hexagonal BN, N monovacancy paired with a Mg dopant on a B site (V(N)–Mg(B)), at the measured lattice, charge +1, spin 1/2, about Cs symmetry, nucleus: B with 3 N at 1.42 to 1.47 Å, 1.42 Å from the atom with the most spin, mean of 2 alike by hybrid DFT (HSE06) (remark: in a test radical the isotropic part was over 25% off the all-electron value) -> principal ¹¹B hyperfine value (smallest in size) -1.67 MHz, principal ¹¹B hyperfine value (middle in size) -3.98 MHz, principal ¹¹B hyperfine value (largest in size) 11.2 MHz, core-polarization part of the isotropic ¹¹B hyperfine coupling -0.71 MHz
HF-containing peracetic acid (aq) oxidation of the Ge-Si bond of GeH(SiH₃)₂-SiH₃ (SiGe cluster model), 3 extra waters included explicitly, relative to the preassociated etchant at 1 M, single-step oxidation path by PBE0-D3(BJ)/SMD//B3LYP-D4 (remark: this method missed its lab check) -> Gibbs energy of the reactant complex relative to the separated reactants (25 °C) 24.5 kJ/mol, Gibbs energy of the transition state relative to the separated reactants (Ge-O forms, Si-O forms, Ge-Si breaks, O-O breaks and 4 H transfers, 25 °C) 103.7 kJ/mol, Gibbs energy of the product complex relative to the separated reactants (25 °C) -378.0 kJ/mol
SiO₂(101) (α-cristobalite, 4.9 single silanols/nm²), band of the bend of OH bonded to Hf and Si (one mode per cell) at the reacting site before the step O-HfCl3* + H2O2 → O-HfCl2(OOH)* + HCl (earlier: HfCl4 binds at O-H and loses Cl as HCl), in-plane cell area of 1.6 nm² by rev-vdW-DF2 (remark: not checked against measurements) -> infrared intensity (per cell, field normal to the surface) 110 km/mol
amorphous In-Ga-Zn oxide (In:Ga:Zn = 1:4:1), O atom (neighbours Ga at 1.80 Å (which has 4 O), Ga at 1.85 Å (4 O), Ga at 1.93 Å (5 O)), defect-free, quenched sample 7, 1 eV broadening, energy scale calibrated to ZnO's measured peak by LAK with a full core hole on r2SCAN geometries (remark: not checked against measurements; a learned potential made the glass) -> peak cross-section of the O K-edge absorption (1st of 2 peaks) 1.36 Mb, peak cross-section of the O K-edge absorption (2nd of 2 peaks) 0.48 Mb
4H-CSi, O in an interstitial position paired with a Mg dopant on a Si site (Oᵢ–Mg(Si)), 4H polytype, charge -1, Cs symmetry, local vibrational mode: the highest of 2, mainly a stretch of C-O by DFT (r2SCAN) -> isotope shift of the harmonic wavenumber (¹⁸O in place of ¹⁶O at the defect's O) -33.8 cm-1, isotope shift of the harmonic wavenumber (¹³C in place of ¹²C at a C 1.36 Å from the defect's O) -24.5 cm-1
AlN, H in an interstitial position paired with a Ti dopant on an Al site (Hᵢ–Ti(Al)), charge -1, Cs symmetry, local vibrational mode: the highest of 3, mainly a stretch of Ti-H by PBEsol at r2SCAN's lattice -> harmonic wavenumber 1803 cm-1
Si, substitutional S dopant paired with a substitutional Pt dopant (S(Si)–Pt(Si)), charge +1, spin 1/2, about C1 symmetry, nucleus: Si with 4 Si at 2.35 to 2.37 Å, 5.97 Å from the atom with the most spin by DD-PBE0 on HSE06 geometries (remark: the isotropic part lacks core polarization) -> isotropic ²⁹Si hyperfine coupling a -21.0 MHz, axial ²⁹Si hyperfine coupling b (A∥ = a + 2b) -3.10 MHz
Y on Ta's site in amorphous Ta50N32O18, mean over sites by RPBE on r2SCAN geometries (remark: not checked against measurements; a learned potential made the glass; only 2 sites gave a value; sites were chosen for an easy hop of the host's atom) -> binding energy to a neighbouring Ta vacancy (positive if they attract) 0.43 eV, activation energy of the vacancy hop relative to Ta's own (barrier difference less binding) -1.86 eV
IrSi [Pnma], free-standing 1.66 nm thick (101) film, 24 atomic layers thick, terminated on each side by Ir 0.21 Å above the next Si plane before relaxation, current in the [101̄] direction at 300 K by RPBE on rescaled r2SCAN geometries (remark: not checked against measurements; functionals differ widely on its moments) -> ballistic conductance per width (Fermi level shifted by -0.2 eV) 7.30 G₀/nm, ballistic conductance per width (Fermi level shifted by -0.1 eV) 6.31 G₀/nm, ballistic conductance per width (Fermi level shifted by +0.1 eV) 4.36 G₀/nm, ballistic conductance per width (Fermi level shifted by +0.2 eV) 4.28 G₀/nm
V_O near an interface of HfO₂/SiO₂/Si(110), 0.5 Å into the amorphous SiO2 from interface 1, the upper (110) face of Si against SiO2, total charge +1, reaction: among the atoms of Si-H-Si, a step that breaks Si-H and forms Si-Si and O-H by HSE06 + transition-state theory with a kT/h prefactor (remark: one path at one site in one model; a more direct path may be much lower; more than one step, with one saddle converged; the products have a lower arrangement; not checked against measurements) -> log10 of the zero-point-corrected reverse rate per second (at 125 °C) -1.7, log10 of the zero-point-corrected reverse rate per second (at 400 °C) 4.5
surface reaction CH₃NH₂* → CH₃* + NH₂* on tetragonal MoSi₂(110) (Mo/Si termination) by harmonic transition-state theory on RPBE//rev-vdW-DF2 -> log10 of the forward rate constant in s⁻¹ (200 °C) -11.3, log10 of the forward rate constant in s⁻¹ (300 °C) -7.0, log10 of the forward rate constant in s⁻¹ (400 °C) -4.0, log10 of the backward rate constant in s⁻¹ (300 °C, per site at unit coverages) -6.4, log10 of the reaction probability per collision from the gas (300 °C) -18.2
amorphous In-Zn oxide (In:Zn = 1:5), Zn atom (bonded to 4 O; 3.84 Å from the defect) at interstitial H (charge -1; as a hydroxyl; nearest metals Zn at 2.4 Å, Zn at 2.6 Å, Zn at 2.7 Å, Zn at 2.9 Å and Zn at 3.0 Å) by DFT (r2SCAN) (remark: such values missed their lab check; a learned potential made the glass; it may ionize in a larger cell; metals trap two of the electrons, and in HSE06 such forms are almost never as stable as charge +1) -> quadrupole coupling C_Q of ⁶⁷Zn -21.1 MHz, field-gradient asymmetry η 0.87